DFT results

amorphous Si$_3$N$_4$ with surface densities of 4.3 NH$_2$ and 4.3 NH per nm², tricarbonyl(trimethylenemethane)ruthenium adsorbed on a full inhibitor layer of HCOOH (bound by HCOOH + NH2* → CHO2* + NH3; 4.3 per nm²), less one molecule per cell,, surface cell area 1.16 nm²
functional: r²SCAN+rVV10
remark: not checked against measurements; one patch of a glass that a learned potential made; the slab has a lower form
molecular adsorption energy (negative if bound): -0.66 eV

bare TiN(100), butyltrihydroxysilane adsorbed, 1.16 nm² cell
functional: optB88-vdW//r²SCAN+rVV10
remark: not checked against measurements
molecular adsorption energy (negative if bound): -1.92 eV

clean W(110), dicarbonyl(methylcyclopentadienyl)(nitrosyl)molybdenum adsorbed on a full inhibitor layer of aniline (bound by aniline → C6H6N* + ½ H2; 2.0 per nm²), surface cell area 1.48 nm²
functional: optB88-vdW//r²SCAN+rVV10
remark: not checked against measurements
molecular adsorption energy (negative if bound): -3.29 eV

Si(100) (2×1) reconstructed surface with every dimer atom capped by one H, dicarbonyl(methylcyclopentadienyl)(nitrosyl)molybdenum adsorbed, surface cell area 1.18 nm²
functional: r²SCAN+rVV10
remark: not checked against measurements
molecular adsorption energy (negative if bound): -0.57 eV

amorphous Ta2O5 with 4.7 OH per nm², tricarbonyl(1,3-cyclohexadiene)ruthenium adsorbed, 1.27 nm² cell
functional: rev-vdW-DF2//r²SCAN+rVV10
remark: not checked against measurements; one patch of a glass that a learned potential made; the slab has a lower form
molecular adsorption energy (negative if bound): -0.94 eV

a-Al$_2$O$_3$ with a surface OH coverage of 7.2 per nm², MoCl5 adsorbed on a full inhibitor layer of butylsilane (bound by SiH3(nBu) + H* → SiC4H11* + H2; 2.7 per nm²), surface cell area 1.11 nm²
functional: rev-vdW-DF2//r²SCAN+rVV10
remark: not checked against measurements; one patch of a glass that a learned potential made; the slab has a lower form
molecular adsorption energy (negative if bound): -0.88 eV

amorphous WO$_3$ with 4.1 OH/nm² (model of the native oxide on W), aniline adsorbed, surface cell area 1.46 nm²
functional: HSE06-D3(BJ)//r²SCAN+rVV10
remark: not checked against measurements; one patch of a glass that a learned potential made
molecular adsorption energy (negative if bound): -1.11 eV

a-SiO$_2$ with a surface OH coverage of 4.1 per nm², tricarbonyl(1,3-cyclohexadiene)ruthenium adsorbed on a full inhibitor layer of (dimethylamino)trimethylsilane (bound by SiMe3(NMe2) + H* → SiC3H9* + C2H7N; 2.8 per nm²), less one molecule per cell,, surface cell area 1.45 nm²
functional: optB88-vdW//r²SCAN+rVV10
remark: not checked against measurements; one patch of a glass that a learned potential made; the slab has a lower form
molecular adsorption energy (negative if bound): -0.90 eV

clean Mo(110), Mo(CO)6 adsorbed on a full inhibitor layer of acetylacetone (enol) (bound by Hacac → C5H7O2* + ½ H2; 3.3 per nm²), less one molecule per cell,, surface cell area 1.54 nm²
functional: optB88-vdW//r²SCAN+rVV10
remark: not checked against measurements
molecular adsorption energy (negative if bound): -0.64 eV

clean Ru(0001), (cyclopentadienyl)tris(dimethylamido)hafnium adsorbed on a full inhibitor layer of bis(dimethylamino)dimethylsilane (bound by SiMe2(NMe2)2 → SiC6H17N2* + ½ H2; 1.9 per nm²), less one molecule per cell,, surface cell area 1.57 nm²
functional: rev-vdW-DF2//r²SCAN+rVV10
remark: not checked against measurements
molecular adsorption energy (negative if bound): -1.47 eV

bare Cu(111), tetrakis(dimethylamido)hafnium adsorbed on a full inhibitor layer of 1-octanethiol (bound by OctSH → C8H17S* + ½ H2; 6.1 per nm²), less one molecule per cell,, 1.48 nm² cell
functional: r²SCAN+rVV10
remark: not checked against measurements
molecular adsorption energy (negative if bound): -0.61 eV

pristine Si$_{0.5}$Ge$_{0.5}$(100) with tilted dimers in a p(2×2) arrangement, SiH2Cl2 adsorbed, surface cell area 1.22 nm²
functional: optB88-vdW//r²SCAN+rVV10
remark: not checked against measurements; a lower, reacted state exists; one random arrangement of the alloy
molecular adsorption energy (negative if bound): -0.52 eV